First-principles data

| crystal | space group | system | functional | remark | result |
|---|---|---|---|---|---|
| BiSbTe$_3$ | P2/m | W$_{\mathrm{i}}$ center, an ordered alloy, in the growth that favours it most, with chemical potentials relative to the elements of 0 eV for W | r2SCAN+rVV10 with HSE06 band edges | an unsure finite-size correction; a lower state may be missing; not checked against measurements | formation energy with Fermi level in mid gap 2.90 eV |
| ordered ZnSe$_{0.25}$S$_{0.75}$ | P$\bar{4}$3m | H$_{\mathrm{i}}$ center, an ordered alloy, with the pure elements as reservoirs | r2SCAN with HSE06 band edges | a lower state may be missing; not checked against measurements | formation energy with Fermi level in mid gap 1.24 eV; most stable charge with Fermi level in mid gap 1 e |
| InAlP2 | P-4m2 | interstitial Co, with the pure elements as reservoirs | HSE06 hybrid DFT | a lower state may be missing; a hybrid suits this metal reservoir poorly; not checked against measurements | formation energy with Fermi level in mid gap 1.04 eV; most stable charge with Fermi level in mid gap 1 e; formation energy with Fermi level at valence band top (charge +2) -0.44 eV; formation energy with Fermi level at valence band top (charge +1) -0.09 eV; formation energy with Fermi level at valence band top (charge 0) 1.81 eV |
| InAl3P4 | P-43m | Na on Al's site, an ordered alloy, with the pure elements as reservoirs | r2SCAN with HSE06 band edges | not checked against measurements | formation energy with Fermi level in mid gap 2.98 eV; most stable charge with Fermi level in mid gap -2 e |
| ferroelectric SrBi$_2$Ta$_2$O$_9$ | - | K$_{\mathrm{i}}$ center, with the pure elements as reservoirs | r2SCAN with HSE06 band edges | a lower state may be missing; not checked against measurements | formation energy with Fermi level in mid gap 0.40 eV; most stable charge with Fermi level in mid gap 1 e |
| ordered Mg$_{0.75}$Cd$_{0.25}$Te | P$\bar{4}$3m | Sc$_{\mathrm{Mg}}$ center, an ordered alloy, with the pure elements as reservoirs | rev-vdW-DF2 with HSE06 band edges | not checked against measurements | formation energy with Fermi level in mid gap -0.17 eV; most stable charge with Fermi level in mid gap 1 e |
| α-Ga$_2$O$_3$ | R$\bar{3}$c | Ag$_{\mathrm{i}}$ center, with the pure elements as reservoirs | rev-vdW-DF2 with HSE06 band edges | a lower state may be missing; not checked against measurements | formation energy with Fermi level in mid gap 5.30 eV; most stable charge with Fermi level in mid gap 1 e |
| rutile MgF2 | P42/mnm | Mn on Mg's site, with the pure elements as reservoirs | r2SCAN with HSE06 band edges | not checked against measurements | formation energy with Fermi level in mid gap 2.83 eV; most stable charge with Fermi level in mid gap 0.00 e |